Simulation summary

PbZnSSe [P3m1], +3% uniaxial strain along [0001], other dimensions held | r2SCAN+rVV10 | computed E_g^dir: 1.035 eV